DFT results

1. Th2Al, thin film exposing the (101) face, ≈11 Å thick, Th → Y substitution at the outermost Th sites: GGA-PBEsol mean nearest-neighbor separation 3.016 Å, thickness between the outermost atoms 9.582 Å, nearest-neighbor distance between a substituted site and the rest of the film 2.977 Å
2. Zr2CSn MAX phase, boron incorporated on the carbon sublattice, on 1 of 8 sublattice sites: GGA-PBE (remark: doubtful) substitution energy E_sub 0.71 eV
3. Cd3Zn3TeS2Se3 (10-10) (P31m), 12.6 Å thin film: GGA-PBE ionization energy 5.69 eV
4. B1 lead telluride, neutral vacancy on the tellurium sublattice, 32-atom supercell, Pb-rich conditions: LDA (remark: doubtful: it includes the strain energy of another functional's geometry) defect formation energy 1.55 eV
5. WMoO6 (P4/nmm), fluorine incorporated on the oxygen sublattice (next to 1 W), on 1 of 24 sublattice sites: GGA-PBEsol a-axis lattice constant 5.314 Å, unit-cell edge length c 7.847 Å, avg. dopant–NN distance 1.968 Å, relative change in volume per atom -0.661 %
6. Ge3SnSi2N8 (Pm): GLLB-SC (remark: doubtful) directionally averaged hole effective mass (harmonic mean) 1.896 m₀
7. LiCd, thin film exposing the (111) face, ~8 Å thick: GGA-PBEsol (remark: doubtful) thickness between the outermost atoms 6.368 Å
8. CaRh2O4 (Fd-3m): r²SCAN (remark: doubtful: it includes the strain energy of another functional's geometry) formation energy -1.52 eV/atom